Simulation summary

DFT-r2SCAN predicts that Ga1 Pd2 Sb1 Ti2 (space group I-42d, No. 122) has an effective mass of the hole polaron of 1.5 m₀.

DFT-r2SCAN gives ullmannite-type BiIrS an electric field gradient Vzz at Ir of -1.96 ×10²¹ V/m² and an EFG asymmetry parameter η at the Ir site of 0.00.

HSE06+SOC predicts that free carriers (electrons) in Ca1 In4 Ir1 (space group Pmma, No. 51) has a Seebeck coefficient α for a doping density of 1e+18/cm³ at 600 K of 3 μV K⁻¹, a Seebeck coefficient α for a doping density of 1e+19/cm³ at 600 K of 3 μV K⁻¹, a Seebeck coefficient α for a doping density of 1e+20/cm³ at 600 K of 3 μV K⁻¹ and a Seebeck coefficient α for a doping density of 1e+21/cm³ at 600 K of 6 μV K⁻¹.

r2SCAN+rVV10 gives the 193Ir Mössbauer spectrum of Ba2CoIr (space group R3m) a QS(Ir) of 1.60 mm/s, an electric field gradient Vzz at Ir of 10.4 ×10²¹ V/m² and an EFG asymmetry parameter η at the Ir site of 0.00.